With transition-state theory on rev-vdW-DF2//r2SCAN+rVV10, we obtain for the reaction H* + H* → H2(g) (recombinative desorption) at neighbouring atoms of two dimers in one row (Si-H and Si-H) on H-terminated Si(001)-(2×1) under +1.5% biaxial strain (2.44 nm² cell) (remark: r2SCAN+rVV10 missed its lab check on barriers) a log10 of the rate coefficient for crossing the barrier, in s⁻¹, at 400 °C of -1.3, a log10 of the rate coefficient for crossing the barrier, in s⁻¹, at 600 °C of 2.2, a log10 of the rate coefficient for crossing the barrier, in s⁻¹, at 800 °C of 4.4 and a log10 of the rate coefficient for crossing the barrier, in s⁻¹, at 1000 °C of 6.0.